Calculated properties

compound  case  functional  remark  core-level Hf 4f binding-energy shift (relative to the mean line inside the orthorhombic Hf0.5Zr0.5O2 without the defect) [eV]
o-phase Hf0.5Zr0.5O2(100) on an amorphous SiO2 layer  Hf atom (bonded to 2 F at 1.92 to 2.14 Å and 4 O at 1.95 to 2.25 Å; bonded to the added F; 0.9 Å into the orthorhombic Hf0.5Zr0.5O2 from the interface) at an O vacancy with added 2 F (charge 0; at the interface) in a stack  r2SCAN ΔSCF on HSE06 geometries  atoms' shifts narrowly missed their lab check; one small model of the interface; the alloy is an ordered stand-in; the frozen core made Hf's shifts 21% too large in test molecules  -0.15